- TaO2 in I41/a: mBEEF electron effective mass m* 1.42 m₀
- C20H16 in P-1: TPSS (remark: doubtful) electron effective mass m* 5.77 m₀
- Cs2SnCl4I2 in I4/mmm, No. 139: OFR2 electron effective mass m* 0.40 m₀
- Sr3Sc2O6 in I4/mmm, No. 139, +4.5% shear, axes [100] and [001]: r²SCAN+rVV10 electron effective mass m* 1.30 m₀
- Ag2MgSnS4 in Ama2, No. 40: DFT-PBEsol (remark: doubtful: the gap is so narrow that the bands may be inverted) electron effective mass m* 0.09 m₀
- BiMoN3 in Ama2, No. 40, +1% strain applied along the [100] axis: DFT-PBEsol electron effective mass m* 0.37 m₀
- MgMn2Hg2Te5 in Imm2, on the lattice of MgCd2Hg2Te5: DFT-r2SCAN electron effective mass m* 0.07 m₀
- C5H6IN3O2 in P212121, at 2 GPa: HSE06+D3(BJ) electron effective mass m* 4.01 m₀
- GaAl6Sb4As3 in R3m: BEEF-vdW electron effective mass m* 0.08 m₀
- silicon diselenide in Ibam, No. 72: r²SCAN+D3(BJ) (remark: doubtful: it relaxed to a cell whose proportions differ from the given one's by over 8%) electron effective mass m* 0.67 m₀
- In2CS in I-42d, +1.5% uniaxial strain along [110]: DFT-PBEsol electron effective mass m* 0.07 m₀
- C12H12Se4 in C2/m, No. 12, P = 4.5 GPa: DFT-r2SCAN electron effective mass m* 0.75 m₀
- Ge3Cl2Br4 in P-3m1, No. 164: r²SCAN+rVV10 electron effective mass m* 0.45 m₀
- CdZn6Se7 in R3m, No. 160: mBJ electron effective mass m* 0.19 m₀
- Cs2Te3 in Cmc2_1, No. 36: DFT-PBEsol electron effective mass m* 0.58 m₀
- PbTaNO2 in P4mm, on the lattice of CaTaNO2: WC (remark: doubtful) electron effective mass m* 0.51 m₀